MACE-MPA-0 (machine-learned potential) predicts that CaB2SiS6 (P1) has a volume of 19 Å³ per atom.

HISS predicts that ordered Hg0.4Cd0.6S0.8Se0.2 (R3m) ((0001) biaxial strain, ε = +1%) has a volume of 26 Å³ per atom.

optB86b-vdW gives cubic Heusler Mn3Ga a volume of 12 Å³ per atom.

MACE-MPA-0 (machine-learned potential) gives VFeF6 (R-3) (+2% biaxial strain in the (0001) plane) a volume of 15 Å³ per atom.